Si4 Ta2 W1 Y2 (P2_1/c, monoclinic), nonmagnetic calculation by PBE → calculated band gap 0.0 eV
Fe7 O8 (Immm, orthorhombic) by r²SCAN+U → calculated band gap 1.0 eV
AuBF4 (Ccc2) by HSE06 → calculated band gap 2.5 eV
Rb2TiI6 (Fm-3m) by r²SCAN+rVV10 → calculated band gap 0.9 eV
CaSiN2 (I-42d) by HSE06 → calculated band gap 5.4 eV; vs observed: CaSiN2 (orthorhombic, Pbca): optical gap 4.16 eV (powder, diffuse reflection spectrum)
Bi2 Pb1 Se4 (R-3m, rhombohedral) by rev-vdW-DF2 → calculated band gap 0.3 eV; vs observed: band gap 0.32 eV
Ba1 Bi1 S2 Te1 (C2, monoclinic) by r²SCAN+rVV10 → calculated band gap 0.0 eV
Ac1 Br7 Sn2 (P2_1/m, monoclinic) by HSE06 → calculated band gap 3.4 eV